DFT results

Calculations on a sheet of ScVTe10 with DFT (PBE) (remark: doubtful) yield a workfunction of 4.77 eV.
Calculations on an isolated sheet of niobium(IV) sulfide (NbS2) with DFT (r2SCAN) yield a workfunction of 6.20 eV.
Calculations on an isolated sheet of cobalt monotelluride (CoTe) with DFT-LDA yield a workfunction of 4.33 eV.
Calculations on a sheet of SnZrS2Te2 (-0.75% biaxial strain in its plane) with DFT (PBE) (remark: doubtful) yield a workfunction of 4.98 eV.
With rSCAN, we obtain for a sheet of C (+1% uniaxial strain in its plane, at right angles to a shortest lattice vector, other dimensions held) a workfunction of 4.37 eV.
Calculations on an isolated sheet of ReSSe with DFT (PBEsol) (remark: doubtful) yield a workfunction of 4.24 eV.
With DFT (r2SCAN), we obtain for a sheet of HfMoS4 (on the lattice of TiMoS4) a workfunction of 6.23 eV.
Calculations on an isolated sheet of tantalum disulphide (TaS2) (biaxially strained in plane by -1%) with MS2 yield a workfunction of 5.15 eV.
Calculations on an isolated sheet of zinc aluminum sulfide (ZnAl2S4) with DFT (PBE) (remark: doubtful) yield a workfunction of 6.54 eV.
With DFT (PBEsol), we obtain for an isolated sheet of ordered HfSSe0.5Te0.5 (biaxially strained in plane by -2.4%) (remark: doubtful) a workfunction of 5.00 eV.
With DFT (r2SCAN), we obtain for an isolated sheet of MoS4Sn a workfunction of 6.16 eV.
With DFT (PBE), we obtain for an isolated sheet of MoReS2Te2 (uniaxial strain of -1.2% parallel to the shortest primitive vector) (remark: doubtful) a workfunction of 3.69 eV.
With DFT (PBEsol), we obtain for a sheet of GeBiInTe4 (remark: doubtful) a workfunction of 5.02 eV.
Calculations on an isolated sheet of S2Se2SnZr (same cell size and shape as SnPtS2Se2) with DFT (r2SCAN) (remark: doubtful) yield a workfunction of 6.10 eV.
Calculations on a sheet of Nb3Se4 (on the lattice of Bi3Se4) with WC yield a workfunction of 4.45 eV.
With DFT (PBE), we obtain for a sheet of WTe2 (-0.8% biaxial strain in its plane) a workfunction of 4.30 eV.